* Ti2SeS (Imm2): PBEsol formation enthalpy -1.42 eV/atom
* Zr2HfS6 (P-3m1, #164): PBEsol formation enthalpy -1.39 eV/atom
* GePb2SiC3Sn (P1): PET-OMAD-S (machine-learned potential) formation enthalpy 0.84 eV/atom
* Ta2NbCN2 (Amm2): r²SCAN+rVV10 (remark: doubtful: it includes the strain energy of another functional's geometry) formation enthalpy -1.10 eV/atom
* ordered Nb0.25Ta0.75Se2 (C2/m, #12): optB88-vdW (remark: doubtful: it includes the strain energy of another functional's geometry) formation enthalpy -0.65 eV/atom
* BiSbSe2Te (R3m, #160): PBE+D3 (remark: doubtful: it includes the strain energy of another functional's geometry) formation enthalpy -0.25 eV/atom
* Cd4YSbS4 (P4/mmm, #123): PBE formation enthalpy -0.64 eV/atom
* YScAlN3 (Pmmm): LDA (remark: doubtful: it includes the strain energy of another functional's geometry) formation enthalpy -1.83 eV/atom
* InCdNb6 (Pm-3, #200): vdW-DF-C09 formation enthalpy 0.11 eV/atom
* Ni2LuB2C (I4/mmm, #139): PET-OMat-S (machine-learned potential) formation enthalpy -0.54 eV/atom
* Cd3SSeTe (P3m1): PBEsol formation enthalpy -0.50 eV/atom
* WTi2SSe5, two-dimensional (2D) nanosheet: PET-OMAD-S (machine-learned potential) formation enthalpy -0.88 eV/atom
* CoNiSi2 (Pmm2): LDA (remark: doubtful: it includes the strain energy of another functional's geometry) formation enthalpy -0.56 eV/atom
* Li4SiGe3O10 (P1, #1): LDA formation enthalpy -2.36 eV/atom
* WTa3O8 (C2/m, #12): LDA (remark: doubtful: it includes the strain energy of another functional's geometry) formation enthalpy -2.94 eV/atom
* ordered W0.25Mo0.75O3 (Cm, #8), two-dimensional (2D) nanosheet, 1 layer: LDA formation enthalpy -2.23 eV/atom
* ordered Sn0.5Si0.5O2 (Fmmm, #69): PBEsol formation enthalpy -2.02 eV/atom
* BiSbSeTe2 (Cm, #8): PBE+D3 formation enthalpy -0.26 eV/atom
* orthorhombic GeS (Pnma), sheet, 1 layer: rev-vdW-DF2 formation enthalpy -0.27 eV/atom
* ordered TiSi0.5Ge0.5 (C2/m, #12): LDA formation enthalpy -0.55 eV/atom
* CdGeCl6 (R3): PBE+D3 (remark: doubtful: it includes the strain energy of another functional's geometry) formation enthalpy -0.98 eV/atom
* Ti2HfSi3C6 (Cm, #8): PET-MAD-S 1.6+D3(BJ) (machine-learned potential) formation enthalpy -0.20 eV/atom
* Bi2SO5 (Aem2, #39): r²SCAN+D3(BJ)-ATM (remark: doubtful: it includes the strain energy of another functional's geometry) formation enthalpy -1.37 eV/atom
* Sc2Ge2S5 (P-3m1): vdW-DF-cx formation enthalpy -1.37 eV/atom
* InAl2Ga3Sb6 (Cm, #8): PBEsol formation enthalpy 0.02 eV/atom
* ZnHg3MgTe5 (Imm2, #44): PET-OMat-S (machine-learned potential) formation enthalpy -0.35 eV/atom
* Sb2S3 (C2/m, #12), two-dimensional (2D) nanosheet, 1 layer: LDA formation enthalpy -0.30 eV/atom
* GeSiS2O2 (C2, #5): MACE-MPA-0 (machine-learned potential) formation enthalpy -1.35 eV/atom
* GaIn2Te2Se (P3m1, #156): revPBE (remark: doubtful: it includes the strain energy of another functional's geometry) formation enthalpy -0.28 eV/atom
* Nb2Li16N8O (R-3, #148): PBEsol (remark: doubtful: it includes the strain energy of another functional's geometry) formation enthalpy -1.08 eV/atom
* TiSrGeO5 (P21/c, #14): PBEsol formation enthalpy -2.69 eV/atom
* NbTa2Ge6 (C222, #21): PET-OMAD-S (machine-learned potential) formation enthalpy -0.37 eV/atom